Relaxed structures from a DFT study of interstitial H near the interface of SiO2 on Si0.75Ge0.25(110) strained to Si

They can include metastable forms and reference structures, such as a clean host or a free molecule. Learned potentials proposed many of the starting structures, and made any amorphous part.

A periodic cell (Ge24H7O73Si128, charge -1), relaxed in r2SCAN:
232
Lattice="10.8886 0 0 0 11.5491 0 -0.1192 0.8476 31.2664" pbc="T T T"
Si 1.5 4.08 0.545
Si 1.498 0.33 0.606
Si 7.937 2.166 0.637
Si 1.465 7.902 0.637
Si 2.854 6.028 0.671
Si 7.963 6.082 0.671
Si 2.727 9.887 0.687
Si 6.636 0.221 0.849
Si 2.907 2.204 0.776
Si 6.682 4.137 0.846
Si 6.716 8.05 0.838
Si 8.088 9.948 0.802
Si 9.497 2.216 2.449
Si 0.008 0.32 2.487
Si 0.02 4.133 2.45
Si 9.505 6.041 2.472
Ge 0.024 7.968 2.559
Si 9.546 9.941 2.614
Si 4.019 6.062 2.702
Si 3.985 9.924 2.677
Si 5.352 0.26 2.775
Si 4.05 2.192 2.785
Ge 5.394 4.138 2.808
Ge 5.387 8.013 2.773
Si 1.238 0.298 4.522
Si 8.16 2.218 4.453
Si 1.287 4.181 4.476
Si 8.202 6.069 4.484
Si 6.789 0.313 4.605
Ge 2.615 2.222 4.636
Si 6.858 4.155 4.646
Si 2.666 6.071 4.592
Si 1.301 7.97 4.598
Si 6.825 7.971 4.639
Ge 2.643 9.93 4.617
Ge 8.187 9.928 4.586
Si 9.497 6.122 6.45
Si 5.462 0.293 6.544
Si 10.848 0.283 6.484
Ge 9.462 2.206 6.467
Ge -0.022 4.183 6.473
Si 5.474 4.181 6.54
Si 4.083 6.077 6.484
Si 5.434 8.008 6.526
Si 10.861 8.015 6.533
Si 4.084 9.936 6.536
Ge 4.084 2.244 6.575
Si 9.513 9.926 6.559
Ge 1.35 0.318 8.434
Si 1.339 4.149 8.449
Ge 2.716 6.094 8.447
Ge 8.125 6.107 8.402
Si 6.789 0.311 8.476
Si 8.122 2.236 8.455
Si 2.707 2.267 8.508
Si 6.772 4.149 8.48
Si 1.341 8.042 8.453
Si 6.75 8.053 8.465
Si 2.737 9.923 8.467
Si 8.147 9.946 8.471
Si -0.02 0.334 10.398
Ge 5.404 0.322 10.43
Si 9.493 2.242 10.374
Si 4.007 2.256 10.447
Si -0.005 4.136 10.374
Ge 5.407 4.181 10.44
Si 4.067 6.14 10.402
Ge 9.557 6.114 10.365
Si 5.418 8.045 10.391
Si 0.025 8.076 10.408
Si 4.027 9.924 10.434
Si 9.533 9.966 10.373
Si 8.133 2.263 12.302
Si 1.309 4.16 12.322
Ge 2.668 6.122 12.327
Ge 8.135 6.114 12.331
Si 6.778 8.074 12.288
Ge 8.183 9.979 12.333
Si 1.337 11.88 12.331
Si 6.782 0.354 12.382
Si 2.683 2.256 12.381
Si 6.787 4.156 12.38
Si 1.308 8.084 12.388
Si 2.704 9.972 12.387
Ge 4.158 6.155 14.24
Si 5.481 8.117 14.206
Si 4.074 2.253 14.288
Ge 9.483 2.329 14.263
Si 5.451 4.147 14.31
Si 0.024 4.237 14.281
Si 9.521 6.125 14.255
Si -0.04 8.036 14.329
Si 9.484 9.931 14.338
Si 4.051 9.986 14.339
Ge -0.037 11.889 14.294
Si 5.433 11.903 14.312
Si 1.599 4.366 16.023
Si 1.347 0.446 16.228
Si 2.773 2.325 16.229
Ge 8.081 6.123 16.152
Si 6.666 8.069 16.211
Si 8.059 9.964 16.215
Ge 8.209 2.298 16.338
Si 6.714 4.186 16.293
Si 3.081 6.308 16.329
Ge 1.328 8.026 16.318
Si 2.622 10.057 16.257
Si 6.769 11.908 16.263
H 3.83 5.248 17.183
Si 4.686 7.895 17.505
Si 0.337 4.319 17.938
Si 9.55 5.969 17.992
Si 9.439 10.004 18.091
Si 4.113 2.274 18.201
Si 9.859 2.398 18.152
Si 10.682 8.015 18.199
Si 3.905 10.019 18.219
Si 0.022 11.84 18.172
Si 5.402 11.809 18.183
Si 5.551 4.149 18.377
Si 4.833 6.275 19.129
O 1.259 4.521 19.321
O 8.627 5.467 19.279
H 3.168 2.213 19.359
O 6.658 3.696 19.541
O 8.568 10.135 19.485
O 6.319 11.561 19.54
O 9.078 2.77 19.562
O 0.894 11.606 19.559
O 3.107 10.208 19.677
O 3.341 6.126 19.792
Si 8.17 4.058 19.942
O 5.87 6.823 20.283
Si 2.033 5.428 20.416
Si 7.353 10.66 20.387
Si 0.285 7.95 20.482
Si 1.784 10.652 20.519
O 1.065 6.599 20.97
O 1.034 9.3 20.99
O 6.681 9.321 21.026
H 9.851 7.924 21.145
Si 6.02 7.907 21.447
O 8.343 4.249 21.512
O 7.932 11.655 21.527
O 2.469 4.501 21.67
O 2.015 11.472 21.896
O 4.577 8.267 22.104
O 3.104 2.108 22.62
O 4.952 3.995 22.553
O 6.857 7.129 22.605
Si 3.353 3.702 22.731
O 6.597 2.001 22.917
Si 7.646 0.776 22.959
Si 8.756 4.629 22.994
Si 2.089 0.96 23.131
O 9.187 6.195 23.159
O 9.993 3.725 23.484
O 9.02 1.262 23.638
O 0.696 1.649 23.607
Si 6.093 3.395 23.555
Si 8.067 7.264 23.654
Si 4.396 8.358 23.7
O 7.387 4.33 23.836
O 8.345 8.87 23.774
O 6.964 11.189 23.863
Si 10.19 2.251 24.132
O 3.096 9.224 24.06
O 2.956 4.084 24.27
O 4.134 6.859 24.279
O 5.727 9.002 24.381
Si 7.164 9.741 24.506
O 2.667 11.755 24.454
H 0.295 9.264 24.941
O 5.351 3.226 25.001
O 0.729 10.12 24.952
Si 2.337 10.274 25.027
O 7.792 6.833 25.2
Si 3.925 3.782 25.542
O 10.06 2.453 25.752
Si 3.63 6.664 25.804
O 2.022 6.883 25.91
O 10.309 7.141 26.13
O 7.558 9.972 26.057
O 4.06 5.196 26.338
O 9.114 4.853 26.363
Si 8.847 6.447 26.36
O 3.285 2.66 26.499
H 6.57 0.736 26.567
O 4.35 7.833 26.645
O 2.865 10.045 26.552
Si 9.469 3.382 26.94
Si 0.809 7.013 26.96
Si 6.723 10.925 27.081
Si 4.043 9.264 27.339
O 5.291 10.256 27.315
O 8.125 2.783 27.628
O 8.234 7.028 27.728
O 1.396 1.298 27.767
Si 2.669 2.276 27.926
O 1.009 8.31 27.89
O 0.818 5.761 27.954
O 10.509 3.511 28.18
O 7.472 10.947 28.514
O 9.88 12.053 28.544
O 2.192 3.633 28.682
O 9.678 9.456 28.705
O 3.748 1.484 28.841
Si 0.785 4.42 28.827
O 7.381 4.948 28.934
O 3.807 8.85 28.892
Si 0.557 12.136 28.946
Si 7.457 3.349 28.992
Si 7.447 6.544 29.04
O 5.933 2.84 29.074
O 5.942 7.154 29.091
Si 0.351 9.194 29.054
O 1.115 10.623 29.123
Si 8.947 10.847 29.11
Si 4.802 2.069 29.917
Si 4.771 7.976 29.866
O 8.315 2.91 30.308
O 8.332 6.966 30.339
O 0.691 1.357 30.367
O 0.533 4.789 30.381
O 0.467 8.522 30.516
O 3.815 6.947 30.675
O 8.911 10.93 30.719
O 5.517 0.911 30.787
H 3.552 10.758 30.814
O 3.997 3.064 30.906
O 5.519 9.01 30.855
H 5.605 5.039 30.981

A periodic cell (Ge24H7O73Si128, charge -1), relaxed in r2SCAN:
232
Lattice="10.8886 0 0 0 11.5491 0 -0.1192 0.8476 31.2664" pbc="T T T"
Si 1.509 4.1 0.538
Si 1.49 0.322 0.611
Si 7.934 2.157 0.624
Si 7.969 6.074 0.622
Si 1.461 7.9 0.65
Si 2.863 6.039 0.674
Si 2.725 9.882 0.696
Si 6.632 0.212 0.844
Si 2.898 2.203 0.759
Si 6.683 4.131 0.827
Si 6.715 8.033 0.834
Si 8.077 9.933 0.801
Si 9.495 2.199 2.445
Si 0.021 4.117 2.447
Si 0.006 0.301 2.497
Si 9.496 6.021 2.454
Ge 0.017 7.948 2.565
Si 9.541 9.922 2.611
Si 4.029 6.046 2.705
Si 3.989 9.903 2.684
Si 5.347 0.246 2.772
Si 4.041 2.179 2.775
Ge 5.402 4.119 2.8
Ge 5.396 7.992 2.783
Si 1.24 0.267 4.534
Si 8.161 2.19 4.456
Si 1.284 4.155 4.483
Si 8.2 6.04 4.483
Si 6.784 0.286 4.607
Ge 2.615 2.196 4.637
Si 6.856 4.125 4.648
Si 2.668 6.043 4.596
Si 1.299 7.94 4.603
Ge 2.647 9.898 4.628
Ge 8.184 9.9 4.589
Si 6.824 7.942 4.66
Si 10.851 0.239 6.499
Ge 9.465 2.164 6.472
Ge -0.025 4.148 6.485
Si 5.473 4.141 6.547
Si 4.08 6.038 6.498
Si 9.492 6.085 6.457
Si 10.861 7.976 6.538
Si 5.46 0.254 6.553
Ge 4.077 2.205 6.583
Si 5.437 7.966 6.562
Si 4.085 9.894 6.555
Si 9.508 9.885 6.565
Ge 8.129 6.058 8.423
Ge 1.347 0.26 8.459
Si 6.789 0.259 8.486
Si 2.693 2.22 8.515
Si 8.126 2.183 8.462
Si 1.329 4.107 8.469
Si 6.777 4.098 8.485
Ge 2.713 6.049 8.466
Si 1.333 7.997 8.467
Si 6.75 8.002 8.518
Si 2.741 9.869 8.493
Si 8.15 9.893 8.484
Si 4 2.203 10.446
Si 9.501 2.174 10.382
Si -0.01 4.081 10.405
Ge 5.414 4.115 10.446
Si 4.075 6.079 10.421
Ge 9.552 6.063 10.4
Si 0.026 8.02 10.429
Si 9.511 9.898 10.398
Si -0.025 11.808 10.426
Ge 5.39 11.819 10.434
Si 5.427 7.981 10.47
Si 4.032 9.857 10.466
Si 8.148 2.176 12.308
Si 1.325 4.091 12.349
Si 2.685 2.177 12.386
Si 6.809 4.075 12.381
Ge 2.688 6.051 12.353
Ge 8.132 6.052 12.379
Si 1.312 8.005 12.411
Si 6.749 8 12.417
Si 2.705 9.892 12.419
Ge 8.14 9.924 12.353
Si 1.342 11.801 12.357
Si 6.755 11.845 12.386
Si 4.071 2.166 14.293
Ge 9.533 2.204 14.252
Si 5.483 4.031 14.304
Si 0.009 4.153 14.293
Ge 4.18 6.015 14.282
Si 9.526 6.051 14.299
Si 10.816 7.978 14.311
Si 9.461 9.862 14.345
Si 5.421 11.807 14.333
Si 5.44 8.019 14.383
Si 4.03 9.895 14.397
Ge 0.023 11.762 14.355
Si 2.762 2.206 16.226
Si 1.457 4.121 16.152
Si 2.903 5.904 16.248
Ge 8.094 6.047 16.204
Ge 8.22 2.173 16.283
Si 6.761 4.073 16.275
H 2.11 7.161 16.302
Si 8.107 9.894 16.261
Si 6.764 11.801 16.272
Si 1.38 11.877 16.334
Si 6.706 8.016 16.377
Ge 0.614 8.883 16.399
Si 2.729 9.967 16.382
Si 0.196 4.195 18.08
Si 9.505 5.917 18.089
Si 4.079 2.169 18.175
Si 9.712 2.288 18.184
Si 4.11 5.937 18.239
Si 9.378 9.947 18.219
Si 5.426 11.794 18.216
Si 5.468 4.045 18.263
Si -0.017 11.755 18.253
Si 5.311 7.93 18.356
Si 10.586 7.949 18.382
Si 4.013 9.946 18.373
H 3.157 2.162 19.353
O 8.691 2.688 19.426
O 8.542 5.433 19.352
O 1.046 4.34 19.508
O 6.397 3.953 19.633
O 3.117 5.974 19.558
O 8.418 10.189 19.556
O 0.884 11.55 19.627
O 6.327 11.807 19.605
O 6.13 7.708 19.8
O 3.156 10.236 19.771
Si 7.976 4.043 19.953
Si 1.929 5.335 20.436
Si 7.347 10.921 20.488
Si 0.292 7.915 20.615
Si 1.804 10.629 20.586
O 1.056 6.541 21.067
O 1.119 9.244 21.057
Si 6.11 8.218 21.324
O 6.598 9.761 21.347
H 9.907 7.97 21.36
O 8.28 4.085 21.521
O 8.04 11.932 21.544
O 2.533 4.493 21.67
O 2.007 11.47 21.95
O 4.628 8.197 22.003
O 7.001 7.24 22.29
O 3.144 2.103 22.63
O 4.979 4.005 22.613
Si 3.384 3.697 22.753
Si 7.7 0.847 23.047
Si 8.746 4.593 22.957
O 9.194 6.157 23.016
O 6.598 2.017 23.09
Si 2.115 0.976 23.161
O 10.001 3.731 23.472
Si 8.113 7.28 23.479
O 0.734 1.687 23.636
Si 6.1 3.438 23.648
Si 4.454 8.328 23.606
O 8.433 8.871 23.678
O 9.051 1.288 23.79
O 7.041 11.172 23.839
O 7.4 4.38 23.858
O 3.209 9.265 23.988
Si 10.241 2.294 24.182
O 4.136 6.856 24.229
O 5.824 8.925 24.25
O 2.944 4.077 24.279
Si 7.236 9.704 24.43
O 2.693 11.768 24.48
H 0.387 9.19 24.714
O 0.785 10.055 24.83
O 7.826 6.85 25.041
Si 2.384 10.255 24.97
O 5.353 3.319 25.092
Si 3.89 3.822 25.578
O 10.157 2.537 25.793
Si 3.609 6.711 25.756
O 2.006 6.987 25.838
O 7.583 9.893 26.001
O 10.29 7.161 26.112
O 9.083 4.885 26.331
O 3.976 5.25 26.347
Si 8.812 6.478 26.273
O 3.251 2.692 26.523
O 2.85 10.018 26.512
H 6.697 12.251 26.488
O 4.375 7.856 26.589
Si 9.475 3.44 26.949
Si 0.806 7.04 26.917
Si 6.767 10.886 27.005
O 5.292 10.297 27.197
Si 4.063 9.282 27.288
O 8.134 2.799 27.608
O 8.14 7.04 27.628
O 1.369 1.309 27.787
Si 2.645 2.28 27.948
O 0.891 5.748 27.859
O 1.006 8.298 27.897
O 10.473 3.59 28.219
O 7.469 10.879 28.462
O 9.86 12.03 28.54
O 2.173 3.625 28.726
O 9.677 9.429 28.707
O 3.737 1.48 28.841
Si 0.795 4.469 28.819
O 3.846 8.89 28.848
O 7.372 4.952 28.906
Si 7.452 3.353 28.973
Si 7.424 6.551 28.983
Si 0.533 12.126 28.956
O 5.93 2.833 29.055
O 5.919 7.152 29.07
Si 0.351 9.183 29.059
O 1.106 10.617 29.122
Si 8.931 10.815 29.094
Si 4.765 7.992 29.844
Si 4.804 2.061 29.908
O 8.305 2.912 30.292
O 8.318 6.976 30.28
O 0.654 1.334 30.384
O 0.552 4.889 30.361
O 0.471 8.516 30.523
O 3.785 6.98 30.647
O 8.874 10.911 30.7
O 5.524 0.902 30.773
H 3.549 10.745 30.821
O 4.005 3.052 30.905
O 5.517 9.005 30.852
H 5.594 5.027 30.973

A periodic cell (Ge24H7O73Si128, net moment 1 μB), relaxed in r2SCAN:
232
Lattice="10.8886 0 0 0 11.5491 0 -0.1192 0.8476 31.2664" pbc="T T T"
Si 1.513 4.104 0.541
Si 1.498 0.329 0.609
Si 7.938 2.167 0.629
Si 7.974 6.083 0.625
Si 1.468 7.907 0.645
Si 2.868 6.045 0.668
Si 2.731 9.888 0.695
Si 2.904 2.21 0.768
Si 6.688 4.141 0.83
Si 6.72 8.042 0.835
Si 8.083 9.941 0.799
Si 6.641 0.22 0.853
Si 9.502 2.208 2.448
Si 0.025 4.127 2.45
Si 0.011 0.309 2.497
Si 9.502 6.031 2.458
Ge 0.022 7.957 2.564
Si 9.548 9.93 2.612
Si 4.034 6.055 2.699
Si 3.994 9.911 2.685
Si 5.352 0.254 2.778
Si 4.049 2.187 2.783
Ge 5.406 4.128 2.802
Ge 5.402 8.001 2.785
Si 1.244 0.276 4.534
Si 8.166 2.199 4.456
Si 1.29 4.165 4.482
Si 8.206 6.049 4.486
Si 6.79 0.295 4.611
Ge 2.617 2.205 4.64
Si 6.861 4.134 4.65
Si 2.672 6.052 4.588
Si 1.304 7.949 4.602
Ge 2.649 9.907 4.626
Ge 8.19 9.91 4.593
Si 6.83 7.952 4.662
Si 10.856 0.25 6.501
Ge 9.471 2.175 6.471
Si 5.474 4.149 6.546
Ge -0.016 4.155 6.486
Si 4.086 6.048 6.484
Si 9.501 6.092 6.459
Si -0.022 7.985 6.541
Si 5.46 0.263 6.552
Ge 4.079 2.213 6.584
Si 5.438 7.977 6.56
Si 4.085 9.904 6.553
Si 9.516 9.895 6.571
Ge 2.722 6.055 8.448
Ge 8.126 6.067 8.416
Ge 1.349 0.272 8.464
Si 6.791 0.271 8.481
Si 2.707 2.225 8.526
Si 8.127 2.194 8.457
Si 1.339 4.111 8.471
Si 6.777 4.107 8.484
Si 1.342 8.001 8.466
Si 6.753 8.012 8.515
Si 2.744 9.88 8.493
Si 8.147 9.905 8.487
Si 9.49 2.191 10.383
Si -0.013 4.088 10.397
Si 4.085 6.09 10.396
Ge 9.546 6.067 10.392
Si 0.014 8.028 10.416
Si 9.512 9.908 10.403
Si -0.031 11.825 10.431
Ge 5.415 11.82 10.443
Si 4.018 2.206 10.461
Ge 5.423 4.128 10.453
Si 5.436 7.993 10.471
Si 4.041 9.87 10.463
Si 8.146 2.2 12.321
Si 1.319 4.103 12.336
Ge 2.652 6.076 12.286
Si 2.685 2.193 12.39
Si 6.789 4.098 12.41
Ge 8.145 6.055 12.384
Si 1.302 8.034 12.389
Si 6.752 7.993 12.431
Si 2.711 9.908 12.412
Ge 8.171 9.9 12.384
Si 1.346 11.813 12.355
Si 6.789 11.839 12.399
Si 4.068 2.178 14.298
Ge 9.533 2.232 14.258
Si 5.427 4.088 14.327
Si 0.037 4.165 14.301
Ge 4.081 6.079 14.25
Si 9.539 6.065 14.312
Ge 0.02 11.786 14.349
Si 5.431 11.832 14.32
Si -0.012 7.978 14.351
Si 5.425 8.035 14.387
Si 4.039 9.927 14.383
Si 9.495 9.864 14.379
Si 1.499 4.101 16.162
Ge 8.083 6.056 16.203
Si 2.796 2.159 16.261
Ge 8.204 2.215 16.275
Si 6.718 4.11 16.293
Si 2.808 6.022 16.297
Si 8.08 9.905 16.262
Si 1.362 11.848 16.333
Si 6.771 11.835 16.253
Ge 1.329 7.975 16.368
Si 6.687 8.012 16.389
Si 2.724 9.929 16.375
H 4.455 5.592 16.535
Si 0.222 4.217 18.077
Si 9.527 5.944 18.058
Si 4.117 2.171 18.219
Si 9.694 2.338 18.173
Si 9.418 9.974 18.169
Si 5.465 11.796 18.209
Si 5.435 4.115 18.292
Si 4.008 5.978 18.327
Si 10.678 7.978 18.26
Si -0.023 11.814 18.259
Si 5.28 7.938 18.367
Si 4.01 9.975 18.385
H 3.183 2.148 19.386
O 8.66 2.751 19.391
O 8.596 5.5 19.353
O 1.087 4.38 19.488
O 6.449 11.742 19.531
O 6.401 4.071 19.637
O 8.539 10.112 19.564
O 0.858 11.583 19.633
O 3.138 6.047 19.727
O 6.098 7.678 19.798
O 3.133 10.278 19.762
Si 7.986 4.118 19.948
Si 1.895 5.364 20.499
Si 0.261 7.941 20.549
Si 7.435 10.869 20.465
Si 1.78 10.652 20.589
O 1.087 9.257 21.018
O 0.951 6.551 21.056
H 9.819 8.009 21.182
Si 6.109 8.201 21.325
O 6.651 9.726 21.301
O 8.322 4.125 21.502
O 8.093 11.904 21.517
O 2.441 4.506 21.742
O 4.629 8.231 22
O 1.979 11.472 21.957
O 6.989 7.226 22.297
O 3.117 2.106 22.621
O 4.94 4.009 22.591
Si 3.349 3.698 22.776
Si 7.702 0.857 23.004
O 6.609 2.039 22.992
Si 8.748 4.619 22.957
O 9.197 6.184 23.016
Si 2.094 0.982 23.171
O 9.989 3.747 23.485
Si 8.106 7.292 23.489
O 0.714 1.695 23.634
Si 6.089 3.439 23.599
Si 4.448 8.346 23.607
O 8.417 8.887 23.662
O 9.033 1.306 23.775
O 7.377 4.399 23.815
O 7.019 11.189 23.787
O 3.199 9.279 23.982
Si 10.223 2.305 24.186
O 4.136 6.869 24.219
O 5.82 8.944 24.245
O 2.941 4.06 24.31
Si 7.227 9.734 24.411
O 2.677 11.775 24.482
H 0.359 9.203 24.845
O 0.778 10.065 24.834
O 7.834 6.863 25.05
Si 2.377 10.259 24.977
O 5.363 3.287 25.051
Si 3.921 3.81 25.584
O 10.142 2.533 25.796
Si 3.632 6.707 25.755
O 2.027 6.966 25.856
O 7.588 9.943 25.974
O 10.307 7.162 26.111
O 9.086 4.888 26.33
O 4.032 5.248 26.331
Si 8.826 6.485 26.278
H 6.677 0.732 26.491
O 3.298 2.69 26.548
O 2.856 10.014 26.511
O 4.393 7.86 26.581
Si 0.819 7.037 26.926
Si 9.472 3.444 26.955
Si 6.766 10.913 26.998
O 5.3 10.302 27.189
Si 4.075 9.284 27.284
O 8.131 2.807 27.615
O 8.159 7.046 27.635
O 1.382 1.316 27.787
O 0.886 5.756 27.881
O 1.013 8.306 27.893
Si 2.659 2.284 27.961
O 10.477 3.59 28.219
O 7.478 10.895 28.45
O 9.869 12.042 28.541
O 2.179 3.632 28.729
O 9.684 9.44 28.705
Si 0.796 4.467 28.826
O 3.857 8.893 28.844
O 3.737 1.481 28.867
O 7.38 4.96 28.916
Si 7.454 3.361 28.981
Si 7.437 6.559 28.988
Si 0.543 12.134 28.955
O 5.932 2.842 29.066
O 5.933 7.162 29.074
Si 0.358 9.191 29.056
O 1.115 10.624 29.123
Si 8.937 10.827 29.089
Si 4.773 7.998 29.843
Si 4.81 2.069 29.922
O 8.309 2.919 30.299
O 8.329 6.985 30.287
O 0.664 1.342 30.385
O 0.551 4.879 30.372
O 0.475 8.525 30.523
O 3.792 6.984 30.644
O 8.874 10.92 30.697
O 5.53 0.91 30.786
H 3.56 10.752 30.825
O 4.015 3.064 30.921
O 5.518 9.011 30.858
H 5.596 5.037 30.979

A periodic cell (Ge24H7O73Si128, net moment 1 μB), relaxed in r2SCAN:
232
Lattice="10.8886 0 0 0 11.5491 0 -0.1192 0.8476 31.2664" pbc="T T T"
Si 1.501 4.075 0.544
Si 1.501 0.325 0.602
Si 7.938 2.16 0.633
Si 1.471 7.897 0.632
Si 2.856 6.021 0.667
Si 7.965 6.078 0.67
Si 2.73 9.883 0.682
Si 6.638 0.215 0.842
Si 2.908 2.2 0.775
Si 6.685 4.132 0.842
Si 6.72 8.045 0.839
Si 8.09 9.942 0.799
Si 9.5 2.209 2.445
Si 0.02 4.125 2.447
Si 0.009 0.312 2.484
Si 9.508 6.034 2.47
Ge 0.026 7.962 2.553
Si 9.549 9.934 2.611
Si 4.024 6.055 2.697
Si 3.988 9.916 2.673
Si 5.355 0.252 2.769
Si 4.056 2.185 2.781
Ge 5.398 4.131 2.804
Ge 5.39 8.007 2.774
Si 8.161 2.208 4.446
Si 1.242 0.288 4.517
Si 1.292 4.172 4.469
Si 8.204 6.06 4.481
Si 6.792 0.302 4.598
Ge 2.617 2.213 4.629
Si 6.861 4.146 4.641
Si 2.668 6.063 4.584
Si 1.304 7.961 4.59
Si 6.828 7.963 4.639
Ge 2.645 9.921 4.612
Ge 8.189 9.918 4.582
Si 9.502 6.111 6.443
Si 5.463 0.281 6.536
Si 10.851 0.272 6.477
Ge 9.466 2.194 6.456
Ge -0.02 4.171 6.462
Si 5.476 4.169 6.534
Si 4.087 6.066 6.473
Si -0.024 8.004 6.525
Si 5.435 7.997 6.524
Si 4.086 9.925 6.531
Ge 4.086 2.232 6.566
Si 9.518 9.915 6.552
Ge 1.351 0.305 8.429
Si 8.127 2.223 8.443
Si 1.341 4.136 8.435
Ge 2.716 6.081 8.429
Ge 8.128 6.096 8.392
Si 1.343 8.029 8.444
Si 6.795 0.298 8.463
Si 2.711 2.253 8.5
Si 6.78 4.136 8.469
Si 6.755 8.041 8.462
Si 2.737 9.911 8.462
Si 8.152 9.933 8.462
Si -0.023 0.319 10.393
Ge 5.409 0.305 10.415
Si 4.021 2.244 10.433
Si 9.493 2.229 10.365
Si -0.005 4.124 10.356
Ge 5.417 4.17 10.43
Si 4.077 6.127 10.375
Ge 9.557 6.102 10.357
Si 5.424 8.033 10.39
Si 0.028 8.062 10.4
Si 4.032 9.91 10.425
Si 9.531 9.947 10.367
Si 8.122 2.244 12.286
Si 1.325 4.147 12.291
Ge 2.681 6.113 12.293
Ge 8.139 6.105 12.328
Si 6.763 8.05 12.306
Ge 8.181 9.952 12.331
Si 1.348 11.87 12.315
Si 2.694 2.242 12.362
Si 6.786 4.148 12.381
Si 1.322 8.073 12.375
Si 2.713 9.962 12.381
Si 6.783 11.879 12.369
Ge 9.469 2.29 14.239
Si -0.018 4.197 14.208
Ge 4.139 6.132 14.237
Si 9.533 6.124 14.25
Si 5.458 8.101 14.238
Si 4.077 2.233 14.272
Si 5.447 4.132 14.314
Si -0.011 8.031 14.326
Si 9.511 9.932 14.317
Si 4.055 9.983 14.339
Ge -0.008 11.878 14.283
Si 5.444 11.893 14.304
Si 1.451 4.147 16.021
Si 2.721 6.073 16.111
Si 2.797 2.239 16.226
Ge 8.101 6.116 16.15
Si 6.744 8.103 16.187
Si 8.107 10.001 16.193
Si 1.341 11.936 16.248
Ge 8.219 2.304 16.327
Si 6.721 4.192 16.29
Ge 1.333 8.017 16.343
Si 2.663 10.016 16.282
Si 6.779 11.922 16.253
H 3.563 5.727 17.294
Si 4.99 8.141 17.716
Si 0.297 4.285 17.996
Si 9.542 5.961 18.008
Si 9.443 9.997 18.098
Si 4.113 2.319 18.21
Si 9.813 2.377 18.185
Si 10.684 7.999 18.224
Si 0.015 11.834 18.202
Si 5.44 11.89 18.191
Si 3.922 10.139 18.256
Si 5.542 4.194 18.365
Si 4.79 6.324 19.123
O 1.28 4.517 19.319
O 8.6 5.467 19.277
H 3.172 2.242 19.368
O 8.554 10.11 19.476
O 6.344 11.589 19.54
O 8.964 2.749 19.55
O 6.587 3.777 19.582
O 0.892 11.609 19.581
O 3.135 10.275 19.708
O 3.294 6.201 19.761
Si 8.122 4.074 19.963
O 5.829 6.802 20.303
Si 2.032 5.444 20.421
Si 7.351 10.653 20.391
Si 0.287 7.955 20.51
Si 1.792 10.671 20.55
O 1.032 6.582 20.984
O 1.078 9.29 20.982
O 6.656 9.314 20.997
H 9.855 7.965 21.17
O 8.348 4.258 21.519
Si 6.003 7.905 21.459
O 7.942 11.631 21.533
O 2.518 4.521 21.649
O 2.002 11.482 21.924
O 4.564 8.276 22.111
O 4.975 3.993 22.549
O 3.11 2.119 22.605
O 6.859 7.133 22.6
Si 3.376 3.71 22.73
O 6.62 2.004 22.905
Si 7.662 0.774 22.963
Si 8.762 4.637 23.007
Si 2.101 0.981 23.153
O 9.186 6.206 23.154
O 10.002 3.733 23.483
O 9.044 1.264 23.62
O 0.713 1.674 23.625
Si 6.106 3.389 23.56
Si 8.066 7.272 23.658
Si 4.387 8.371 23.712
O 7.396 4.33 23.845
O 8.339 8.879 23.769
O 6.975 11.2 23.874
Si 10.198 2.261 24.138
O 3.089 9.241 24.067
O 2.971 4.092 24.262
O 4.13 6.869 24.28
O 5.725 9.015 24.376
Si 7.164 9.748 24.514
O 2.689 11.773 24.466
O 5.354 3.213 24.997
O 0.733 10.165 24.956
Si 2.341 10.295 25.042
H 0.277 9.326 25.05
O 7.794 6.839 25.2
Si 3.934 3.783 25.542
O 10.053 2.457 25.753
Si 3.634 6.665 25.808
O 2.026 6.872 25.915
O 10.312 7.146 26.129
O 7.557 9.968 26.065
O 4.078 5.198 26.331
O 9.114 4.858 26.36
Si 8.85 6.452 26.363
O 3.281 2.667 26.494
H 6.58 0.736 26.576
O 4.351 7.84 26.644
O 2.865 10.05 26.563
Si 9.465 3.388 26.943
Si 0.811 7.012 26.963
Si 6.725 10.925 27.092
Si 4.044 9.267 27.347
O 5.291 10.261 27.321
O 8.121 2.787 27.626
O 8.236 7.032 27.729
O 1.395 1.302 27.765
Si 2.667 2.28 27.924
O 1.015 8.316 27.882
O 0.809 5.766 27.962
O 10.506 3.513 28.181
O 7.475 10.94 28.524
O 9.881 12.052 28.546
O 2.19 3.637 28.68
O 9.684 9.455 28.702
O 3.749 1.489 28.835
Si 0.782 4.421 28.829
O 7.389 4.95 28.939
O 3.808 8.847 28.897
Si 0.559 12.137 28.945
Si 7.457 3.351 28.993
Si 7.451 6.546 29.042
O 5.932 2.847 29.075
O 5.946 7.155 29.093
Si 0.357 9.195 29.051
O 1.12 10.624 29.124
Si 8.953 10.843 29.112
Si 4.802 2.07 29.914
Si 4.773 7.97 29.869
O 8.317 2.906 30.306
O 8.336 6.969 30.341
O 0.694 1.357 30.366
O 0.53 4.784 30.385
O 0.474 8.518 30.511
O 3.817 6.937 30.674
O 8.922 10.922 30.723
O 5.518 0.91 30.782
H 3.56 10.756 30.813
O 3.998 3.062 30.906
O 5.516 9.003 30.863
H 5.604 5.035 30.982
